With DFT-PBEsol, we obtain for a (100)-oriented LuCuAs2 surface (P4/nmm) (3.8-Å-thick slab) (remark: doubtful) a work function of 4.4 eV.
Calculations on a (11-20)-oriented NiAg2Cu4 surface (R3m) (5.3-Å-thick slab) with DFT-r2SCAN yield a work function of 4.3 eV.
With DFT-HSE06, we obtain for a (10-11)-oriented Zr3O2 surface (R-3c) (9.2-Å-thick slab) a work function of 2.8 eV.
In experiments on Cr2B (phase not stated), the work function is 2.46 eV (thermionic emission). Calculations on a (101)-oriented Cr2B surface (I4/mcm) (11.4-Å-thick slab) with DFT-r2SCAN yield a work function of 4.3 eV.
Calculations on a (010)-oriented Hf5Zn surface (Cmmm) (19.4-Å-thick slab) with r2SCAN+SOC yield a work function of 3.9 eV.
With DFT-PBEsol, we obtain for a (11-20)-oriented film of CaZrP2 (approximately 9 Å thick, indexed in the unit cell of the ordered structure) a work function of 3.9 eV.
In the lab, Li (bcc, Im-3m) shows a work function of 2.93 eV (298 K). Calculations on a (0001)-oriented 9R Li surface (22.3-Å-thick slab) with BLYP yield a work function of 2.8 eV.
With DFT-HSE06, we obtain for a (10-11)-oriented Pt2Au3 surface (R-3m) (9.8-Å-thick slab) a work function of 5.3 eV.
With HISS, we obtain for the (110) surface of IrPdCuGa (F-43m) (4.2 Å film) a work function of 5.1 eV.
With DFT-r2SCAN, we obtain for a (11-20)-oriented NiAs-type IrSb surface (10.0-Å-thick slab) a work function of 5.0 eV.
With DFT-r2SCAN, we obtain for a (11-20)-oriented Ba4PdCuZn2 surface (P-6m2) (4.5-Å-thick slab) a work function of 2.4 eV.
With DFT-PBEsol, we obtain for the (101) surface of MnCo5 (P4/mmm) (7.1 Å film) (remark: doubtful) a work function of 4.6 eV.
Calculations on a (11-20)-oriented PdNi3GeSi surface (P3m1) (7.9-Å-thick slab) with AM05 yield a work function of 4.7 eV.
Calculations on the (100) surface of BaFeCoP2 (I-4m2) (3.7 Å film) with HSE12s (remark: doubtful) yield a work function of 4.0 eV.
With MS-B86bl, we obtain for a neutral Te vacancy (next to 1 Pt and 2 V) in a sheet of PtV2Te6 (27-atom cell) a work function of 4.7 eV.
With DFT-r2SCAN, we obtain for a (001)-oriented film of Pd2Al (thickness ~15 Å, Pt replacing the outermost Pd atoms) a work function of 5.2 eV.
Calculations on a (110)-oriented Nb5Mo4Al surface (P4/mmm) (9.1-Å-thick slab) with HSE03 yield a work function of 4.6 eV.
With DFT-PBEsol, we obtain for a (100)-oriented film of PdGa3 (thickness ~8 Å, Si replacing the outermost Ga atoms) a work function of 4.7 eV.
Calculations on a (010)-oriented Ag2AsS3 surface (Imm2) (11.4-Å-thick slab) with DFT-HSE06 yield a work function of 5.8 eV.
Calculations on a (100)-oriented SrRhGa3 surface (I4mm) (10.8-Å-thick slab) with DFT-r2SCAN yield a work function of 3.6 eV.
Calculations on the (101) surface of ThCr2Si2-type LaCo2P2 (I4/mmm) (7.1 Å film) with DFT-PBEsol yield a work function of 4.3 eV.
With DFT-r2SCAN, we obtain for a (001)-oriented Co4Ni surface (Immm) (6.1-Å-thick slab) a work function of 4.5 eV.
Calculations on a (11-20)-oriented Zr2TaC2N surface (P3m1) (6.5-Å-thick slab) with MS-PBEl yield a work function of 3.1 eV.
Calculations on the (11-20) surface of SrPd2In (P63/mmc) (9.2 Å film) with DFT-PBEsol yield a work function of 3.6 eV.
Calculations on a (10-11)-oriented film of ZrB2 (thickness ~13 Å, Ta replacing the outermost Zr atoms) with DFT-r2SCAN yield a work function of 4.5 eV.
With DFT (LDA), we obtain for a substitutional arsenic impurity at the selenium site (As_Se) in a sheet of GeSSe (5.56% As doping) (remark: doubtful) a work function of 4.3 eV.
Calculations on a (110)-oriented film of NbPt2 (thickness ~10 Å, Ti replacing the outermost Nb atoms) with DFT-HSE06 yield a work function of 4.6 eV.
With DFT-r2SCAN, we obtain for a (11-20)-oriented GdPtP surface (P-6m2) (6.2-Å-thick slab) a work function of 3.9 eV.
With DFT-HSE06, we obtain for the (110) surface of Heusler ScPd2In (Fm-3m) (9.2 Å film) a work function of 4.0 eV.
Calculations on a (100)-oriented SrMg2PtGa surface (I4mm) (8.7-Å-thick slab) with HISS+SOC yield a work function of 3.4 eV.
Calculations on a (110)-oriented ScIrGa2 surface (Cmcm) (11.5-Å-thick slab) with DFT-r2SCAN yield a work function of 3.5 eV.
Calculations on a (0001)-oriented Ba3Sr3Ca surface (P6_3/m) (3.4-Å-thick slab) with DFT-PBEsol yield a work function of 2.5 eV.